First-principles data

formula	space group	theory	result
Y2Pd3CuSi4	P-4m2	r²SCAN	unscreened plasma energy of the conduction electrons 5.37 eV; smallest principal Drude plasma energy ħω_p 4.50 eV; lowest bulk plasmon energy 16.67 eV; plasmonic figure of merit −ε′/ε″ at 633 nm 0.18; absorptance averaged over the solar spectrum in the opaque limit 41 %; daylight transmittance of a 10 nm film 36 %
Tl3CrU3S8	R-3m	r²SCAN+rVV10	ΔEf -1.26 eV atom⁻¹